DFT results

Task: estimate the MACE-MPA-0 (machine-learned potential) result for TiNb5W2Al4 (I4mm) (+3.6% shear strain between [110] and [001]) (remark: doubtful: the cells may differ in a second way, such as a distortion that only some of them made, so their differences needn't come from the stated change).
Answer: E_strained − E_unstrained -5.817 meV/atom

Q: What does PET-OMAD-S (machine-learned potential) give for Ti3Ge (Pm-3n)?
A: The K0 is 117 GPa.

Q: What does DFT-LDA give for Co3ZnC (Pm-3m)?
A: The total magnetic moment per atom is 0.17 μB/atom.

Q: What does GGA-PBEsol give for LaAlO3 (Imma)?
A: The min. optical phonon freq. at Γ (imag. as negative) is 34.99 cm⁻¹.

Q: What does HSE give for TlLiCd3O4 (Cm)?
A: The calculated band gap is 2.25 eV.

Task: estimate the vdW-DF-C09 result for CaMg2H6 (P4/mmm).
Answer: min. optical phonon freq. at Γ (imag. as negative) 159.7 cm⁻¹

Task: estimate the r²SCAN result for cubic Laves phase HfNi2.
Answer: electron MFP at room temperature 3.208 nm

Task: estimate the GGA-PBEsol result for TaCo2Ni (P4/mmm).
Answer: formation enthalpy -0.32 eV/atom

Task: estimate the GGA-PBEsol result for Y3AsTe2 (P-3m1) (+1.5% biaxial strain in the (0001) plane, other dimensions held).
Answer: min. optical phonon freq. at Γ (imag. as negative) 80.35 cm⁻¹

Task: estimate the HSE result for AgAlSn (F-43m) (on the lattice of PtAlSn).
Answer: DOS within ~0.2 eV of EF 0.230 states/eV per atom and average band velocity magnitude at EF 12.69 10⁵ m/s

Q: What does HSE give for Li2InAlS4 (I-42m)?
A: The formation enthalpy is -1.25 eV/atom.

Q: What does PET-OMAD-S (machine-learned potential) give for Cd2Zn2STe3 (Pmm2)?
A: The K0 is 48 GPa.